| Compound | Symmetry | Functional | Remark | ΔH_f [eV/atom] |
|---|---|---|---|---|
| cubic V₃Zn | Pm-3n, #223 | MACE-MPA-0 (machine-learned potential) | - | 0.02 |
| Zr4VCr3Ge4 | C2/m | r2SCAN+rVV10 | doubtful | -0.58 |
| orthorhombic TaIrAl | Imma, #74 | GGA-PBEsol | - | -0.58 |
| orthorhombic Nb₃MoRu₂ | Cmmm, #65 | GGA-PBEsol | - | -0.22 |
| MAX-phase Nb₂GaC | - | HSE | doubtful: it includes the strain energy of another functional's geometry | -0.68 |
| Ti2WC2Si | P3m1 | r2SCAN+SOC | - | -0.60 |
| rhombohedral Ti₂PdN | R-3m, #166 | r2SCAN+rVV10 | - | -1.30 |
| triclinic SiGe₃N₄O₂ | P1, #1 | MS1 | - | -0.89 |
| rhombohedral In₂GaAlSb₄ | R3m, #160 | WC | doubtful: it includes the strain energy of another functional's geometry | -0.08 |
| Na2Li2HfO4 | C2/m | r2SCAN+D3(BJ)-ATM | doubtful: it includes the strain energy of another functional's geometry | -2.57 |
| trigonal W₃S₂Se₄ | P3m1, #156 | rVV10 | - | -0.35 |
| tetragonal Ti₂VBi | P4/mmm, #123 | PET-OMat-S (machine-learned potential) | - | -0.02 |
| monoclinic Sn₂S₅ | C2/m, #12 | HSE | - | 0.04 |
| Na3Br2Cl | Cmcm | r2SCAN+D3(BJ) | doubtful: it includes the strain energy of another functional's geometry | -2.01 |
| CaYPd2 | P4/mmm | r²SCAN | - | -0.82 |
| tetragonal Cu₂ZnGeSe₄ | I-4, #82 | SevenNet-l3i5 (machine-learned potential) | - | -0.37 |
| monoclinic Mg₃NCl₂I | Pm, #6 | GGA-PBEsol | - | -1.26 |
| orthorhombic In₂Al₂N₃As | Pmm2, #25 | SevenNet-l3i5 (machine-learned potential) | doubtful: it relaxed to a cell whose proportions differ from the given one's by over 8% | -0.40 |
| triclinic Hf₃SeS₄Te | P1, #1 | r2SCAN+D3(BJ) | - | -1.67 |
| tetragonal SSe₂ | P4₁2₁2, #92 | AM05 | doubtful: it includes the strain energy of another functional's geometry | 0.25 |
| trigonal In₃Al₃P₂As₄ | P3m1, #156 | GGA-PBEsol | - | -0.31 |
| InGaB2As3Sb | Cm | r2SCAN+SOC | doubtful: it includes the strain energy of another functional's geometry | 0.04 |
| orthorhombic NbZr₃CN₃ | Pmm2, #25 | GGA-PBEsol | - | -1.56 |
| trigonal SrPbCu₂As₂ | P-3m1, #164 | PET-OMat-S (machine-learned potential) | - | -0.41 |